First-principles data

We ran r2SCAN molecular dynamics on the recoil ejection of Al from the surface of O/Al(110) at a coverage of 8.9 atoms/nm² (one trajectory following a 15.51 eV push of Al directly away from the surface along its normal, 2 Al-Al and 4 Al-O bonds holding it, 0.49 Å beneath the uppermost atom, 0.90 nm² cell at 0 K) and found that its gain in potential energy (at 46.45 fs) is 9.32 eV, its gain in potential energy (at 55.45 fs) is 9.76 eV, its gain in potential energy (at 67.5 fs) is 10.24 eV, its gain in potential energy (at 80.78 fs) is 10.13 eV and its gain in potential energy (at 92.54 fs) is 10.63 eV.

When the H-Zr pair (Hᵢ–Zr_Al) in alpha-Al₂O₃ (charge +1, spin 1/2, about C1 symmetry, nucleus: O with 4 Al at 1.88 to 1.99 Å and 1 H at 2.15 Å, 2.15 Å from the atom with the most spin) is calculated with DD-PBE0 on HSE06 geometries (remark: this charge is never the stable one), the isotropic ¹⁷O hyperfine coupling a is -17.6 MHz, the axial ¹⁷O hyperfine coupling b (A∥ = a + 2b) is -5.88 MHz, the quadrupole coupling eQVzz/h of ¹⁷O is 2.13 MHz and the net spin on the atom (in its Voronoi cell) is 0.031 electrons.

When a Ge dangling bond with two Ge and one Si back-bond near the SiO₂/Si₀.₂₅Ge₀.₇₅(001) interface, the Si₀.₂₅Ge₀.₇₅ relaxed (0.5 Å into the Si0.25Ge0.75 from interface 2, total charge 0, reaction: Ge-H → bare Ge + H on a nearby anion) is calculated with r2SCAN (remark: one path at one site in one model; the same calculation in HSE06 missed its lab check), the forward barrier is 2.67 eV, the reverse barrier is 0.76 eV and the reaction energy (final less initial state) is 1.91 eV.

We ran rev-vdW-DF2 on bond scission in adsorbed CH₃C(CH₃)NC(CH₂)NCH(CH₂)CH₂ yielding CH₃C(CH₂)NC(CH₂)NCH(CH₂)CH₂* + H* on the Ni/Si termination of NiSi(010) (Miller indices for b < a < c) (remark: this method missed its lab check) and found that its activation barrier from the adsorbed reactant is 0.59 eV.

When an NbOI2-type monolayer of NbOBr2 (at +2% strain along the halogen-bridged axis with the other axis held, in a form with no polar shift, on the polar form's lattice) is calculated with r2SCAN (remark: not checked against measurements), the energy relative to the polar form is 45.88 meV per 8-atom cell.

We ran PBEsol on the band of the Si-O stretch of O bonded to Hf and Si (mixed with the Si-O stretch of OH bonded to Si; one mode per cell) at the reacting site after the step O-Hf(OMe)3* → O-HfH(OMe)2* + H2C=O (earlier: Hf(OMe)4 monomer binds at O-H and loses OMe as MeOH) on α-cristobalite SiO₂(101) with a single-silanol density of 4.9 nm⁻² (in-plane cell area of 1.6 nm²) (remark: not checked against measurements; another conformer than in r2SCAN+rVV10; the product may have lower forms) and found that its infrared intensity (per cell, field normal to the surface) is 280 km/mol.

When an O atom (bonded to 1 In and 2 Ga; 2.82 Å from the defect) at an O vacancy holding one H (charge +1; as H on metal; the missing O was bonded to 2 In and 1 Ga; nearest metals Ga at 1.9 Å, In at 2.3 Å, In at 2.6 Å, In at 3.2 Å and In at 3.4 Å) in amorphous oxide of In and Ga in the atomic ratio 2:1 is calculated with HSE06 on r2SCAN geometries (remark: such values missed their lab check; a learned potential made the glass), the quadrupole coupling C_Q of ¹⁷O is 4.43 MHz.

We ran HSE06 on interstitial H in amorphous In-Nb oxide (In:Nb = 5:1) (mean over sites) (remark: a learned potential made the glass; not checked against measurements) and found that its lowest single-hop barrier (charge +1, the proton moves to another O) is 0.67 eV.

When Al_Zn-doped cubic ZnS (F-43m) at 6.25% Zn-site occupancy (1.6×10^21 cm^-3) (neutral dopants in a periodic supercell, undoped r2SCAN lattice parameters, without SOC) is calculated with r2SCAN (remark: not checked against measurements), the band velocity relative to the undoped band's (corrected for the array's band folding, at the Fermi surface) is 0.98, the spectral weight kept by the unfolded band (at the Fermi surface) is 96 %, the share of the band on Al (at the Fermi surface) is 3.9 % and the share of the band on the replaced atom before doping (at the Fermi surface) is 2.9 %.

When oxygen vacancy with 2 incorporated fluorine atoms near the interface of amorphous La₂O₃ on amorphous SiO₂ (0.5 Å deep in a-La₂O₃, measured from interface 1) is calculated with r2SCAN (remark: one site in one model; not checked against measurements), the binding energy (positive if bound) relative to 2 free F atoms (charge 0 before and after) is 12.24 eV, the binding energy (positive if bound) relative to 2 free F atoms (Fermi level at mid-gap of amorphous La2O3) is 12.24 eV and the binding energy (positive if bound) relative to 2 free F atoms (Fermi level at the CBM of amorphous La2O3) is 13.88 eV.

We ran B3LYP-D4/C-PCM on the sixth transition state in the aqueous cleavage of the Si-N bond of Si(NH2)F2-N(SiH3)2 (a cluster model of silicon nitride) by water (helped by NH3) (3 further explicit waters, etchant at 1 mol/L, associative path; at this point: H transfer) and found that its Si-N distance (bond to the leaving group) is 1.934 Å and its magnitude of the imaginary frequency is 1146 cm-1.

We ran PBE0-D3(BJ)/SMD//B3LYP-D4 on wet-etch cleavage of the B–N linkage in B(NH₂)(OH)–NHB(NH₂)₂ by HF in aqueous solution, a cluster model for boron nitride (microsolvated by 3 extra waters, 1 mol/L etchant, associative route) (remark: this method missed its lab check; in ωB97M-V/SMD it lies below a neighboring minimum, so is no barrier from that side) and found that its Gibbs energy of the second transition state relative to the separated reactants (H transfer, 25 °C) is 2.1 kJ/mol and its Gibbs energy of the third transition state relative to the separated reactants (H transfer, 25 °C) is 2.5 kJ/mol.

We ran rev-vdW-DF2 on monolayer WS₂ with an adsorbed W_5 cluster (lowest total energy among the structures sampled, no cluster-surface reaction) (remark: the same calculation in r2SCAN+rVV10 missed its lab check; the intact adatom is only metastable; rests on an intact structure that is metastable against reacting with the surface) and found that its binding energy per atom against isolated adatoms (positive if bound) is 3.65 eV and its energy to detach one atom as an isolated adatom is 4.37 eV.

We ran r2SCAN+rVV10 on a regular arsenic-arsenic bond near the interface of Al₂O₃ with the arsenic-terminated (001) face of GaAs (1.5 Å into the GaAs from interface 2, the lower As-terminated (001) face of GaAs against Al2O3, total charge 0, reaction: among the atoms of As-As + H2, a step that breaks As-As, As-H, As-H, O-Al and Al-H and forms As-H, As-H and As-H) (remark: one path at one site in one model; a more direct path may be much lower; more than one step, with one saddle converged; r2SCAN's zero-point terms may not suit the hybrids; not checked against measurements) and found that its energy of the transition state relative to the neutral site alone and H2 in the gas is 0.94 eV.

When a bilayer of MoSiGeN4 (N-Si-N-Mo-N-Ge-N from the bottom) on MoSiGeN4 (N-Ge-N-Mo-N-Si-N from the bottom) in AbBcBbA BcCaCcB stacking (sites lettered from the bottom, anions in capitals) is calculated with rev-vdW-DF2 (remark: not checked against measurements), the computed band gap is 1.2 eV.

When a surface W atom (bonded to 10 W, and to O of the adsorbate; 0.1 Å above the adsorbate-free surface's top heavy atom) beside intact adsorbed RuCpEt(CO)2 on bare W(110) (coverage 0.88 per nm²) is calculated with PBEsol ΔSCF on r2SCAN+rVV10 geometries (remark: its lab check passed, but had no case like this), the core-level W 4f7/2 binding energy (from the Fermi level, calibrated to one measured line) is 31.42 eV and the core-level W 4f7/2 binding-energy shift (relative to the substrate's own line) is 0.02 eV.

We ran LAK on r2SCAN geometries on an O atom (bonded to 2 Ga and 1 Zn; 2.65 Å from the defect) at interstitial H (charge +1; as a hydroxyl; nearest metals Ga at 2.4 Å, Zn at 2.5 Å, Ga at 2.6 Å, Ga at 3.0 Å and Ga at 3.1 Å) in amorphous oxide of Ga and Zn in the atomic ratio 2:1 (remark: such values missed their lab check; a learned potential made the glass) and found that its quadrupole coupling C_Q of ¹⁷O is 5.60 MHz.

When Cl hopping between interstitial positions in Al₂Pt in #225 (stable configuration: substitutional Cl on the Pt sublattice plus the ejected Pt atom) is calculated with PBEsol + harmonic transition-state theory on rescaled r2SCAN geometries and vibrations (remark: not checked against measurements; the lowest interstitial has a host atom off its site, which may take a high barrier to reach; in the undisturbed crystal it would dissolve less, bind to vacancies much more strongly and perhaps move faster; an unconverged hop may be higher; reaching this path from the most stable site may cost more), the log10 of the diffusivity in m²/s (100 °C) is -36.4, the log10 of the diffusivity in m²/s (400 °C) is -23.3, the log10 of the diffusivity in m²/s (800 °C) is -17.2, the activation energy of diffusion (Arrhenius slope at 400 °C) is 2.17 eV and the log10 of the diffusion prefactor D0 in m²/s (400 °C) is -7.0.

We ran HSE06 on r2SCAN geometries on a Ga atom (bonded to 5 O at 1.91 to 2.09 Å) in amorphous 4:1:1 indium-gallium-zinc oxide (quenched structure 5, no defects) (remark: such values missed their lab check; a learned potential made the glass) and found that its quadrupole coupling C_Q of ⁷¹Ga is -13.4 MHz.

We ran PBEsol ΔSCF on r2SCAN+rVV10 geometries on a surface Mg atom (bonded to H and 5 O; level with the adsorbate-free surface's top heavy atom; one of 2 alike) beside intact adsorbed SiH3(NMe2) on clean MgO(100) (surface coverage 0.71 nm⁻²) (remark: its lab check passed, but had no case like this; its calibration, in a metal, may not carry over) and found that its core-level Mg 2p3/2 binding energy (from the vacuum level of the adsorbate-free surface, calibrated to one measured line) is 53.53 eV.

We ran collision-limit rate theory on PBE0-D3(BJ)//ωB97X-D3(BJ) on the formation of Nb(SiCl₃)(CH₃)₃Cl from Nb(CH₃)₃Cl₂ and SiCl₂ via gas-phase insertion (remark: the same calculation in ωB97M-V missed its lab check on rates; no saddle was found, and the real rate may be far lower; may be far slower at low pressure) and found that its log10 of an upper bound on the rate constant in cm³ molecule⁻¹ s⁻¹ (100 °C, high-pressure limit) is -9.6, its log10 of an upper bound on the rate constant in cm³ molecule⁻¹ s⁻¹ (200 °C, high-pressure limit) is -9.5, its log10 of an upper bound on the rate constant in cm³ molecule⁻¹ s⁻¹ (300 °C, high-pressure limit) is -9.5 and its log10 of an upper bound on the rate constant in cm³ molecule⁻¹ s⁻¹ (400 °C, high-pressure limit) is -9.4.

We ran LC-ωPBE-D3(BJ)/SMD//B3LYP-D4 on the Si–N bond-breaking reaction of the SiCN model cluster Si(CH₃)(NH₂)₂-NHSiH₃ with HF and HCl in water (3 additional explicit water molecules, 1 M preassociated etchant, associative pathway) (remark: this method missed its lab check; in ωB97M-V/SMD it lies below a neighboring minimum, so is no barrier from that side) and found that its Gibbs energy of the second transition state relative to the separated reactants (2 H transfers, 25 °C) is -53.2 kJ/mol and its Gibbs energy of the third transition state relative to the separated reactants (H transfer, 25 °C) is -54.1 kJ/mol.

When a Cu-for-La substitution (CuLa) in A-type La₂O₃ (charge -1, spin 1/2, about Cs symmetry, nucleus: O with 1 Cu at 2.05 Å and 3 La at 2.35 to 2.38 Å, 2.05 Å from the atom with the most spin) is calculated with DD-PBE0 on HSE06 geometries, the isotropic ¹⁷O hyperfine coupling a is -42.5 MHz, the axial ¹⁷O hyperfine coupling b (A∥ = a + 2b) is -15.2 MHz, the quadrupole coupling eQVzz/h of ¹⁷O is -3.26 MHz and the net spin on the atom (in its Voronoi cell) is 0.089 electrons.

When the Ti-Mg pair (TiHf–MgHf) in baddeleyite-type HfO₂ (M_tot = 0 μ_B at q = -2, M_tot = 1 μ_B at q = -3) is calculated with HISS (remark: the pair isn't bound at some charges; this method missed its lab check), the transition level above valence band (-2/-3) is 4.57 eV and the transition level below conduction band (-2/-3) is 2.00 eV.